- 10-cation-layer free-standing (010) slab of C2/m θ-Al2O3, indexed on a 11.8 × 2.9 × 5.6 Å cell, with 3 H2O taken up on each face per 64 Å² cell: r2SCAN+rVV10 (remark: not checked against measurements) energy relative to the bulk α (corundum, R-3c) phase and free H2O at 0 K 201.8 meV per cation, energy of the crystal that it was cut from relative to the bulk α (corundum, R-3c) phase 76.9 meV per cation